{"formula": "monoclinic HfO2", "sg": "P21/c", "case": "W on Hf's site next to interstitial H, net spin 2 μB at charge -1 and 1 μB at charge -2, in a metastable form at charge -1", "xc": "HISS", "remark": "such values missed their lab check", "reorganization energy in charge state -1, from the optimized geometry of charge state -2 [eV]": 1.74, "mean number of phonons emitted (Huang–Rhys factor) on relaxing in charge state -1 from the charge -2 geometry": 69, "effective mode energy in charge state -1, one-dimensional -1/-2 configuration coordinate [meV]": 22, "reorganization energy in charge state -2, from the optimized geometry of charge state -1 [eV]": 1.18, "mean number of phonons emitted (Huang–Rhys factor) on relaxing in charge state -2 from the charge -1 geometry": 44, "effective mode energy in charge state -2, one-dimensional -1/-2 configuration coordinate [meV]": 22}
{"formula": "4H-SiC", "case": "defect pair of a C monovacancy and F on the C site, C h site and C k site, spin polarization 1 μB at q=+2, 0 μB at q=+1, metastable atomic arrangement at q=+2", "xc": "HISS", "remark": "it has rearranged away from the named sites; such values missed their lab check", "reorganization energy in charge state +2, from the optimized geometry of charge state +1 [eV]": 0.75, "mean number of phonons emitted (Huang–Rhys factor) on relaxing in charge state +2 from the charge +1 geometry": 20, "effective mode energy in charge state +2, one-dimensional +2/+1 configuration coordinate [meV]": 34, "reorganization energy in charge state +1, from the optimized geometry of charge state +2 [eV]": 0.69, "mean number of phonons emitted (Huang–Rhys factor) on relaxing in charge state +1 from the charge +2 geometry": 17, "effective mode energy in charge state +1, one-dimensional +2/+1 configuration coordinate [meV]": 37}
{"formula": "corundum (Al2O3)", "case": "Be on the Al site, total magnetic moment 3 μB for q = +2 and 2 μB for q = +1", "xc": "DD-r²SCAN", "remark": "the spin is unsure; such values missed their lab check", "reorganization energy in charge state +2, from the optimized geometry of charge state +1 [eV]": 1.53, "mean number of phonons emitted (Huang–Rhys factor) on relaxing in charge state +2 from the charge +1 geometry": 23, "effective mode energy in charge state +2, one-dimensional +2/+1 configuration coordinate [meV]": 60, "reorganization energy in charge state +1, from the optimized geometry of charge state +2 [eV]": 1.53, "mean number of phonons emitted (Huang–Rhys factor) on relaxing in charge state +1 from the charge +2 geometry": 21, "effective mode energy in charge state +1, one-dimensional +2/+1 configuration coordinate [meV]": 63}
{"formula": "diamond cubic Si", "sg": "Fd-3m", "case": "In on Si's site next to Se on Si's site, net spin 0 μB at charge +1 and 1 μB at charge 0", "xc": "hybrid DFT (HSE06)", "remark": "such values missed their lab check", "reorganization energy in charge state +1, from the optimized geometry of charge state 0 [eV]": 0.05, "mean number of phonons emitted (Huang–Rhys factor) on relaxing in charge state +1 from the charge 0 geometry": 3.2, "effective mode energy in charge state +1, one-dimensional +1/0 configuration coordinate [meV]": 16, "reorganization energy in charge state 0, from the optimized geometry of charge state +1 [eV]": 0.04, "mean number of phonons emitted (Huang–Rhys factor) on relaxing in charge state 0 from the charge +1 geometry": 2.9, "effective mode energy in charge state 0, one-dimensional +1/0 configuration coordinate [meV]": 15}
{"formula": "alpha-quartz SiO2", "case": "defect pair of Zr on the Si site and S on the O site, total magnetic moment 0 μB for q = 0 and 1 μB for q = -1", "xc": "HISS", "remark": "such values missed their lab check", "reorganization energy in charge state 0, from the optimized geometry of charge state -1 [eV]": 1.29, "mean number of phonons emitted (Huang–Rhys factor) on relaxing in charge state 0 from the charge -1 geometry": 50, "effective mode energy in charge state 0, one-dimensional 0/-1 configuration coordinate [meV]": 20, "reorganization energy in charge state -1, from the optimized geometry of charge state 0 [eV]": 1.19, "mean number of phonons emitted (Huang–Rhys factor) on relaxing in charge state -1 from the charge 0 geometry": 42, "effective mode energy in charge state -1, one-dimensional 0/-1 configuration coordinate [meV]": 22}
{"formula": "GaP", "case": "Rh on the Ga site, total magnetic moment 3 μB for q = -1 and 2 μB for q = -2", "xc": "DFT (r2SCAN)", "remark": "such values missed their lab check", "reorganization energy in charge state -1, from the optimized geometry of charge state -2 [eV]": 0.18, "mean number of phonons emitted (Huang–Rhys factor) on relaxing in charge state -1 from the charge -2 geometry": 9.8, "effective mode energy in charge state -1, one-dimensional -1/-2 configuration coordinate [meV]": 17, "reorganization energy in charge state -2, from the optimized geometry of charge state -1 [eV]": 0.17, "mean number of phonons emitted (Huang–Rhys factor) on relaxing in charge state -2 from the charge -1 geometry": 9.5, "effective mode energy in charge state -2, one-dimensional -1/-2 configuration coordinate [meV]": 17}
{"formula": "AlN", "case": "defect pair of the H interstitial and Ti on the Al site, total magnetic moment 0 μB for q = 0 and 1 μB for q = -1", "xc": "hybrid DFT (HSE06)", "remark": "such values missed their lab check", "reorganization energy in charge state 0, from the optimized geometry of charge state -1 [eV]": 0.77, "mean number of phonons emitted (Huang–Rhys factor) on relaxing in charge state 0 from the charge -1 geometry": 8.7, "effective mode energy in charge state 0, one-dimensional 0/-1 configuration coordinate [meV]": 81, "reorganization energy in charge state -1, from the optimized geometry of charge state 0 [eV]": 0.77, "mean number of phonons emitted (Huang–Rhys factor) on relaxing in charge state -1 from the charge 0 geometry": 9.0, "effective mode energy in charge state -1, one-dimensional 0/-1 configuration coordinate [meV]": 78}
{"formula": "diamond-cubic Ge", "sg": "Fd-3m", "case": "Ba on Ge's site", "xc": "hybrid DFT (HSE06)", "remark": "an unsure finite-size correction; not converged with the cell's size; a charge may not be stable; unreliable, as a larger cell changes the relaxation energy greatly; this method missed its lab check on levels", "relaxation energy for electron capture in charge state 0 [eV]": 0.20}
{"formula": "MgO", "case": "H interstitial, total magnetic moment 0 μB for q = +1 and 1 μB for q = 0", "xc": "DD-r²SCAN", "remark": "one charge is never the lowest (negative U); such values missed their lab check", "reorganization energy in charge state +1, from the optimized geometry of charge state 0 [eV]": 4.32}
{"formula": "h-BN", "sg": "P63/mmc", "case": "B monovacancy, total spin moment of 1 μB in the -2 charge state and 0 μB in the -3 charge state, with a metastable structure in the -3 charge state", "xc": "DFT (r2SCAN)", "remark": "an unsure charge correction; such values missed their lab check", "reorganization energy in charge state -2, from the optimized geometry of charge state -3 [eV]": 0.67, "mean number of phonons emitted (Huang–Rhys factor) on relaxing in charge state -2 from the charge -3 geometry": 19, "effective mode energy in charge state -2, one-dimensional -2/-3 configuration coordinate [meV]": 29, "reorganization energy in charge state -3, from the optimized geometry of charge state -2 [eV]": 0.54, "mean number of phonons emitted (Huang–Rhys factor) on relaxing in charge state -3 from the charge -2 geometry": 16, "effective mode energy in charge state -3, one-dimensional -2/-3 configuration coordinate [meV]": 28}
{"formula": "β-Si3N4", "case": "C on the Si site, total magnetic moment 0 μB for q = 0 and 1 μB for q = -1", "xc": "DFT (r2SCAN)", "remark": "one charge is never the lowest (negative U); from an extrapolated curve; such values missed their lab check", "reorganization energy in charge state -1, from the optimized geometry of charge state 0 [eV]": 1.94, "mean number of phonons emitted (Huang–Rhys factor) on relaxing in charge state -1 from the charge 0 geometry": 43}
{"formula": "α-quartz GeO2", "sg": "P3121", "case": "vacancy of Ge, net spin 1 μB at charge -1 and 0 μB at charge -2, in a metastable form at charge -1", "xc": "DD-r²SCAN", "remark": "one charge is never the lowest (negative U); such values missed their lab check", "reorganization energy in charge state -1, from the optimized geometry of charge state -2 [eV]": 2.42, "reorganization energy in charge state -2, from the optimized geometry of charge state -1 [eV]": 1.85}